Compound & Symmetry & System & Theory & Remark & Result \\
\hline
Al3Sc & Pm-3m & free-standing 1.18 nm thick (111) film, 5 atomic layers, with 3.5 Cl atoms/nm² adsorbed in an ordered layer on the top face, 300 K, current along [10-1] & r2SCAN & not checked against measurements & conductance per unit width in the ballistic limit 4.30 G₀/nm; Sharvin conductance per unit cross section G$_{Sh}$/A 0.282 ×10¹⁵ S/m²; (G$_{bal}$/A)/(G$_{bal}$/A)_bulk 0.494; ratio of electrical conductivity to that of the bulk for a common constant relaxation time 0.214; G$_{bal}$/G$_{bal}$,clean along the same crystal direction 0.830 \\
AlPt & P2$_1$3, No. 198 & freestanding 1.46-nm-thick (100)-oriented thin film, 12 atomic layers, both faces Al/Pt-terminated and cut 0.92 Å above the next Al/Pt layer, 300 K, current along the less conductive in-plane <100> axis & PBEsol on rescaled r2SCAN geometries & not checked against measurements & conductance per unit width in the ballistic limit 4.70 G₀/nm; Sharvin conductance per unit cross section G$_{Sh}$/A 0.250 ×10¹⁵ S/m²; (G$_{bal}$/A)/(G$_{bal}$/A)_bulk 1.20; ratio of electrical conductivity to that of the bulk for a common constant relaxation time 1.20 \\
Os (osmium) & P6$_3$/mmc, No. 194 & freestanding 0.71-nm-thick (10-10)-oriented thin film, 6 atomic layers, both faces Os-terminated and cut 0.79 Å above the next layer, 300 K, current along [1-210] & PBEsol on rescaled r2SCAN geometries & not checked against measurements; functionals differ widely on its moments & ballistic conductance per unit width at E − E$_F$ = -0.2 eV 15.1 G₀/nm; ballistic conductance per unit width at E − E$_F$ = -0.1 eV 16.3 G₀/nm; ballistic conductance per unit width at E − E$_F$ = +0.1 eV 14.0 G₀/nm; ballistic conductance per unit width at E − E$_F$ = +0.2 eV 13.3 G₀/nm \\
Pt & Fm-3m & free-standing 2.94 nm thick (100) film, 15 atomic layers, 300 K, current along [011] & RPBE on rescaled PBEsol geometries & not checked against measurements & ballistic conductance per unit width at E − E$_F$ = -0.2 eV 66.5 G₀/nm; ballistic conductance per unit width at E − E$_F$ = -0.1 eV 66.5 G₀/nm; ballistic conductance per unit width at E − E$_F$ = +0.1 eV 54.7 G₀/nm; ballistic conductance per unit width at E − E$_F$ = +0.2 eV 47.9 G₀/nm \\
Co (cobalt) & P6$_3$/mmc, No. 194 & freestanding 0.4-nm-thick (0001)-oriented thin film, 2 atomic layers, 300 K, current along [1-100] & RPBE on rescaled PBEsol geometries & not checked against measurements & conductance per unit width in the ballistic limit 6.23 G₀/nm; Sharvin conductance per unit cross section G$_{Sh}$/A 1.19 ×10¹⁵ S/m²; (G$_{bal}$/A)/(G$_{bal}$/A)_bulk 1.15; ratio of electrical conductivity to that of the bulk for a common constant relaxation time 1.25; majority-spin fraction of the ballistic conductance 45 % \\
MoP (molybdenum phosphide) & P-6m2, No. 187 & freestanding 0.84-nm-thick (10-10)-oriented thin film, 6 atomic layers, unlike faces with the top one P-terminated, with 9.7 F atoms/nm² adsorbed in an ordered layer on the top face, 300 K, current along [0001] & PBEsol + non-self-consistent spin-orbit coupling on rescaled r2SCAN geometries & not checked against measurements & conductance per unit width in the ballistic limit 8.32 G₀/nm; Sharvin conductance per unit cross section G$_{Sh}$/A 0.772 ×10¹⁵ S/m²; (G$_{bal}$/A)/(G$_{bal}$/A)_bulk 1.02; ratio of electrical conductivity to that of the bulk for a common constant relaxation time 0.561; G$_{bal}$/G$_{bal}$,clean along the same crystal direction 0.963 \\
Pd$_2$Si (palladium silicide) & P-62m, No. 189 & freestanding 0.19-nm-thick (0001)-oriented thin film, 1 atomic layer, both faces Pd/Si-terminated and cut 1.75 Å above the next Pd/Si layer, 300 K, current along [11-20] & PBEsol + non-self-consistent spin-orbit coupling on rescaled r2SCAN geometries & not checked against measurements & conductance per unit width in the ballistic limit 2.97 G₀/nm; Sharvin conductance per unit cross section G$_{Sh}$/A 1.19 ×10¹⁵ S/m²; (G$_{bal}$/A)/(G$_{bal}$/A)_bulk 3.40; ratio of electrical conductivity to that of the bulk for a common constant relaxation time 3.81 \\
IrSi & Pnma & free-standing 0.55 nm thick (100) film, 6 atomic layers, both faces Si-terminated and cut 1.00 Å above the next Ir layer, 300 K, current along [010] & r2SCAN & not checked against measurements & ballistic conductance per unit width at E − E$_F$ = -0.2 eV 5.69 G₀/nm; ballistic conductance per unit width at E − E$_F$ = -0.1 eV 4.96 G₀/nm; ballistic conductance per unit width at E − E$_F$ = +0.1 eV 2.14 G₀/nm; ballistic conductance per unit width at E − E$_F$ = +0.2 eV 2.96 G₀/nm \\